Calculations on Sb incorporated on the Al sublattice in ordered In₀.₅Al₀.₅P (P4̄m2) with DD-RSH-CAM yield a shortest Sb–P separation, defect charge +2 of 2.50 angstrom, a Sb dopant offset from the lattice site at q = +2 of 0.01 angstrom, a shortest Sb–P separation, defect charge +1 of 2.58 angstrom, a Sb dopant offset from the lattice site at q = +1 of 0.05 angstrom, a shortest Sb–P separation, defect charge 0 of 2.60 angstrom and a Sb dopant offset from the lattice site at q = 0 of 0.25 angstrom.